Simulation summary

With DFT-PBEsol, we obtain for Al₂AuTi₃ (space group P4/mmm, no. 123) a lowest optical-branch frequency at the BZ center (negative for an imaginary mode) of 90.79 cm^-1. With MACE-MPA-0 (machine-learned potential), we obtain for LaPt₂TiZn (space group I-4m2, no. 119) a lowest optical-branch frequency at the BZ center (negative for an imaginary mode) of 73.84 cm^-1.